Computed values

At the HSE06+BSE level, H2Ca2O3 in P-3m1 (+0.8% uniaxial strain along [11-20]) shows a median energy of the optical transitions of 8.946 eV.
According to LDA, tetragonal TiPt8 in No. 139 (+1% uniaxial strain along [001]) has a calculated band gap of 0.00 eV.
At the HSE06 level, trigonal RuNi7Ge4 in No. 164 shows a volume of 11.7 Å³/atom.
According to HSE06, orthorhombic Ba2SnSb2 in No. 71 (on the lattice of Ba2SnBi2) has a calculated band gap of 0.00 eV.
At the PBEsol level, NaCl-type TbTe (+2% biaxial strain in the (110) plane) (remark: doubtful: the cells may be in different spin or electronic states, so their differences needn't come from the stated change) shows a net moment of 2.79 μB/atom.
At the PBEsol level, monoclinic BaSrAg2Au2Sn2Se8 in No. 3 (-2% biaxial strain in the (001) plane) shows an energy relative to the unstrained cell of 2.267 meV/atom and a mean in-plane stress, positive in tension of -0.671 GPa.
At the vdW-DF-cx+U level, rhombohedral CdZnTe2 in No. 160 (-3% biaxial strain in the (0001) plane, other dimensions held) shows a calculated band gap of 0.95 eV.
According to HSE06, orthorhombic Cd6MgZnS6Se2 in No. 42 has a calculated smallest direct gap of 2.155 eV.